We ran rev-vdW-DF2 on the dissociation of adsorbed W(OH)F4 into adsorbed WF4 and OH on the Si-terminated (112) surface of tetragonal WSi2 (remark: this method puts whole depositions too far uphill) and found that its ΔE_r (each adsorbed species calculated separately) is -0.20 eV.

We ran HSE06-D3(BJ)//r²SCAN+rVV10 on the reaction MoOF4 → MoOF3* + F* on OH-terminated a-WO3 (4.1 OH/nm²) as a model for tungsten native oxide (in-plane cell area 1.46 nm²) (remark: not checked against measurements; one patch of a glass that a learned potential made; other bonds change too) and found that its reaction energy from the separated reactants to the adsorbed products is -0.66 eV.

When the decomposition of surface-bound WO2F to surface-bound WOF and oxygen adatom on W(110) is calculated with RPBE//rev-vdW-DF2 (remark: this method puts whole depositions too far uphill), the ΔE_r (each adsorbed species calculated separately) is -0.77 eV.

We ran optB88-vdW//rev-vdW-DF2 on Me-amd* + CH3CH2OH* → HMe-amd* + CH3CH2O* on the Ir(111) surface (HMe-amd: N,N'-dimethylacetamidine, Me-amd: N,N'-dimethylacetamidinate) (remark: not checked against measurements) and found that its ΔE_r (each adsorbed species calculated separately) is 0.32 eV.

When the reaction Ru(C2H5)Cp(CO)2* → Ru(C2H4)Cp(CO)2* + H* on Ru(10-11) is calculated with optB88-vdW//rev-vdW-DF2 (remark: this method puts whole depositions too far uphill; a ligand is bound by another atom than usual), the ΔE_r (each adsorbed species calculated separately) is -1.82 eV.

When the reaction B-O + H2O → B-OH + H-O of one molecule with one B-O bond in borophosphosilicate glass with three B and two P to 14 Si (modelled as Si28B6P4O75) (at one 1.36 Å bond picked for a low transition state, with the attacked B bonded to 3 O, and the leaving O to 1 B and 1 Si at an angle of 160° to the bond) is calculated with rev-vdW-DF2 on r²SCAN+rVV10 geometries (remark: the same calculation in r2SCAN+rVV10 missed its lab check on reaction energies; the glass is a bond-switching model), the energy of reaction from the separated gas molecule and glass, negative when energetically favored is -0.56 eV.

When the reaction Ti(N(CH3)2)2(C2H4)Cl* → Ti(N(CH3)2)2Cl* + C2H4* on Al-terminated Al3Ti(110) is calculated with optB88-vdW//rev-vdW-DF2 (remark: this method puts whole depositions too far uphill), the ΔE_r (each adsorbed species calculated separately) is -0.13 eV.

We ran rev-vdW-DF2 on the decomposition of surface-bound SiHI to surface-bound SiI and hydrogen adatom on Mo(321) (remark: not checked against measurements) and found that its ΔE_r (each adsorbed species calculated separately) is -0.46 eV.

When the etch step *ReF5 + *F → ReF6(g) (the Re is an adatom, and takes F from the terrace) on Re(0001) with 8.6 F per nm² on its terrace (1.05 nm² cell) is calculated with rev-vdW-DF2//r²SCAN+rVV10 (remark: not checked against measurements; the open-shell product is less sure), the overall reaction energy to the desorbed products is 2.36 eV, the desorption energy of the product molecule is 1.12 eV and the desorption energy of the gaseous product from its lowest adsorbed form found is 1.09 eV.

When the reaction Si-O + NH3 → Si-NH2 + H-O of one molecule with one Si-O bond in glassy Si2N2O (attack on Si bonded to 1 O and 3 N, cleaving one typical 1.64 Å bond to O that bridges 2 Si at 114°) is calculated with r²SCAN+rVV10 (remark: this method missed its lab check on reaction energies; a learned potential made the glass; other bonds change too; the attacked bond doesn't fully break), the energy of reaction from the separated gas molecule and glass, negative when energetically favored is 1.44 eV.

When the reaction H2* + F* → HF* + H* on Mo/Si-terminated tetragonal MoSi2(110) is calculated with r²SCAN+rVV10//rev-vdW-DF2 (remark: not checked against measurements), the ΔE_r (each adsorbed species calculated separately) is 1.10 eV.

When the elementary step TaH2* → TaH* + H* on the N-terminated (10-11) surface of ε-phase TaN is calculated with rev-vdW-DF2 (remark: this method puts whole depositions too far uphill), the ΔE_r (each adsorbed species calculated separately) is 0.02 eV.

When the reaction TaCp(CO)4* → Ta(CO)4* + (Cp)* on Al-terminated Al3Ta(110) is calculated with RPBE//rev-vdW-DF2 (remark: this method puts whole depositions too far uphill), the ΔE_r (each adsorbed species calculated separately) is -1.45 eV.

We ran HSE06-D3(BJ)//r²SCAN+rVV10 on the reaction SiHSiH3(g) + H* → SiH2(SiH3)* (insertion in a surface bond) at a surface Ge atom on Ge(001)-(2×1)-H surface (in-plane supercell area 2.56 nm²) (remark: not checked against measurements; a structure isn't fully relaxed) and found that its energy of the product relative to the separated reactants is -3.27 eV.

When the etch step (*O)3Hf(OH) + HF(g) → (*O)3HfF + H2O(g) (HF replacing OH; Hf in place of the reacting Si atom) on α-cristobalite SiO2(101) surface with 4.9 single silanols/nm² (A_cell = 1.63 nm²) is calculated with rev-vdW-DF2//r²SCAN+rVV10 (remark: not checked against measurements), the reaction energy from separated reactants to separated products is -0.47 eV, the reaction energy from separated reactants to adsorbed products is -1.14 eV and the desorption energy E_des of the volatile product is 0.68 eV.

We ran RPBE//rev-vdW-DF2 on the elementary step SiHBr2* → SiBr2* + H* over the silicon-terminated (021) facet of C49-phase TiSi2 (axis convention a < c < b) (remark: not checked against measurements) and found that its ΔE_r (each adsorbed species calculated separately) is -0.29 eV.

We ran rev-vdW-DF2 on r²SCAN+rVV10 geometries on the reaction Si-CH3 + HF → Si-F + CH4 of one molecule with one Si-CH3 bond in carbon-doped oxide (SiCOH) with one CH3 for every three Si (amorphous Si30C10O55H30 model) (single typical site: bond length 1.84 Å, Si under attack with 3 O and 1 C neighbors, departing C with 3 H and 1 Si neighbors and angles to the bond of 111°, 111° and 111°) (remark: the same calculation in r2SCAN+rVV10 missed its lab check on reaction energies; the glass is a bond-switching model) and found that its energy change on reaction (starting from the free gas and the empty glass, by-product lost to the gas phase, negative if energetically favoured) is -1.34 eV.

We ran rev-vdW-DF2//r²SCAN+rVV10 on the reaction Ge2H6(g) → GeH3* + GeH3* (dissociative adsorption) at the two atoms of the upper terrace's last dimer (bare Si and bare Si) on otherwise H-covered Si(001)-2×1 with rebonded SB steps (4.73 nm² cell) (remark: not checked against measurements; other bonds change too; the product isn't quite the equation's) and found that its energy of the product relative to the separated reactants is -1.23 eV.

When the reaction Mo((CH3)3CN)2(N(CH3)2)2* → Mo((CH3)3CN)2(N(CH3)2)* + N(CH3)2* on Si-terminated Mo3Si(110) is calculated with rev-vdW-DF2 (remark: this method puts whole depositions too far uphill), the ΔE_r (each adsorbed species calculated separately) is -0.76 eV.

We ran HSE06-D3(BJ)//r²SCAN+rVV10 on the reaction [C4H8O]H* + Hf(NMe2)4 → [C4H8O]Hf(NMe2)3* + HNMe2 (Hf(NMe2)4 = tetrakis(dimethylamido)hafnium) at a full inhibitor layer of butanal (bound by butanal + H* → C4H9O*; 3.0 per nm²), less one molecule per cell, on hydroxylated monoclinic ZrO2(-111), with 4.5 bridging OH per nm² (1.33 nm² cell) (remark: not checked against measurements) and found that its reaction energy from the separated reactants to the adsorbed products is -1.64 eV.

We ran optB88-vdW//r²SCAN+rVV10 on the reaction [C6H13S]* + MoO2Cl2 → Cl* + [C6H13S]MoO2Cl at a full inhibitor layer of hexanethiol (bound by HexSH + OH* → C6H13S* + H2O; 4.5 per nm²) on a-Al2O3 with a surface OH coverage of 7.2 per nm² (in-plane cell area 1.11 nm²) (remark: not checked against measurements; one patch of a glass that a learned potential made; the separated products may be too high; the slab has a lower form) and found that its reaction energy from the separated reactants to the separated products is 0.47 eV.

When the elementary step cyclo[CH2CH2CH2CH2CH2]_ads → cyclo[CH2CH2CH2CH2CH]_ads + H_ads at the Si-terminated NbSi2(10-12) surface is calculated with rev-vdW-DF2 (remark: not checked against measurements), the ΔE_r (each adsorbed species calculated separately) is -0.41 eV.

When the reaction Ni(Cp)* → Ni(cyclo[CCHCHCHCH])* + H* on Al/Ni-terminated NiAl(110) precovered with 3.2 I per nm² (slab cell with a surface area of 0.94 nm²) is calculated with rev-vdW-DF2 (remark: this method puts whole depositions too far uphill), the ΔE_r (each adsorbed species calculated separately) is 0.95 eV.

We ran rev-vdW-DF2 on the decomposition of surface-bound SiH3CH3 to surface-bound SiH2CH3 and hydrogen adatom on Cu(111) (remark: not checked against measurements) and found that its ΔE_r (each adsorbed species calculated separately) is -0.40 eV.